First-principles data

* laitakarite (Bi4Se3), -4.5% uniaxial strain along [1-100]: GFN1-xTB (tight binding) minimum optical phonon frequency ω_min at the Γ point (imaginary modes negative) 20.27 cm-1
* OsO4 (osmium tetroxide) [I-42m], at 8 GPa: rVV10 minimum optical phonon frequency ω_min at the Γ point (imaginary modes negative) 186.2 cm-1
* RbCdPO4 [I-4]: MACE-MPA-0+D3(BJ) (machine-learned potential) minimum optical phonon frequency ω_min at the Γ point (imaginary modes negative) -32.21 cm-1
* CdLuNO [Pmma]: SevenNet-l3i5 (machine-learned potential) minimum optical phonon frequency ω_min at the Γ point (imaginary modes negative) 52.84 cm-1
* Ta3Mo2 [I4/mmm]: DFT (PBEsol) minimum optical phonon frequency ω_min at the Γ point (imaginary modes negative) 69.15 cm-1
* hexagonal diamond silicon, -1% uniaxial strain along [0001]: HSE12 minimum optical phonon frequency ω_min at the Γ point (imaginary modes negative) 107.7 cm-1
* NbCoNiAl [F-43m], at 6 GPa: HSE06 hybrid DFT (remark: doubtful) minimum optical phonon frequency ω_min at the Γ point (imaginary modes negative) 206.8 cm-1
* Si4GeSn3 [Cmm2], +4.5% biaxial strain in the (001) plane, other dimensions held: DFT (PBEsol) minimum optical phonon frequency ω_min at the Γ point (imaginary modes negative) 61.26 cm-1
* ScV3N4 [Cmmm]: PET-OMat-S (machine-learned potential) minimum optical phonon frequency ω_min at the Γ point (imaginary modes negative) -172.6 cm-1
* Ca2HfOS3 [Immm]: MACE-MPA-0 (machine-learned potential) minimum optical phonon frequency ω_min at the Γ point (imaginary modes negative) -113.9 cm-1
* Ti2Rh [I4/mmm]: AM05 minimum optical phonon frequency ω_min at the Γ point (imaginary modes negative) 179.0 cm-1
* Ga3AlN2As2 [Cm], on the lattice of Ga3AlN2P2: DFT (PBEsol) minimum optical phonon frequency ω_min at the Γ point (imaginary modes negative) 39.41 cm-1
* LaIr3Zn2 [P6/mmm]: DFT (PBEsol) minimum optical phonon frequency ω_min at the Γ point (imaginary modes negative) 22.25 cm-1
* D022 vanadium trialuminide [I4/mmm], +4.5% shear strain between [100] and [001]: DFT (PBEsol) minimum optical phonon frequency ω_min at the Γ point (imaginary modes negative) 218.2 cm-1
* CrNi4 [I4/m]: BEEF-vdW minimum optical phonon frequency ω_min at the Γ point (imaginary modes negative) 196.0 cm-1
* ScInN2 [Pmmn], -1% uniaxial strain along [001]: r2SCAN meta-GGA minimum optical phonon frequency ω_min at the Γ point (imaginary modes negative) 120.6 cm-1, average κL at room temperature 13.69 W m⁻¹ K⁻¹, lattice thermal conductivity (κxx + κyy + κzz)/3 at room temperature with one isotope per element 13.70 W m⁻¹ K⁻¹
* Mn4AlC [I422]: DFT (PBEsol) minimum optical phonon frequency ω_min at the Γ point (imaginary modes negative) 112.2 cm-1
* HfAuAl [F-43m]: PET-OMat-S (machine-learned potential) minimum optical phonon frequency ω_min at the Γ point (imaginary modes negative) 153.3 cm-1
* BaSrBiF [P4/nmm]: DFT-LDA minimum optical phonon frequency ω_min at the Γ point (imaginary modes negative) 37.61 cm-1
* CoNi2Ga3 [P4/mmm]: SevenNet-0 (machine-learned potential) minimum optical phonon frequency ω_min at the Γ point (imaginary modes negative) 91.03 cm-1
* Heusler VFe2Si, at 7.5 GPa: DFT (PBEsol) minimum optical phonon frequency ω_min at the Γ point (imaginary modes negative) 264.8 cm-1
* Rb2Zn2OSe2 [C2/m], -2% uniaxial strain along [100]: DFT (PBEsol) minimum optical phonon frequency ω_min at the Γ point (imaginary modes negative) 68.55 cm-1, average high-frequency dielectric constant 4.918, polarization-averaged long-wavelength refractive index 2.218
* HfIn3N4 [Pm-3m]: HSE06 hybrid DFT minimum optical phonon frequency ω_min at the Γ point (imaginary modes negative) 105.4 cm-1
* Cu4SiP [R-3m]: PET-OMat-S (machine-learned potential) minimum optical phonon frequency ω_min at the Γ point (imaginary modes negative) 78.06 cm-1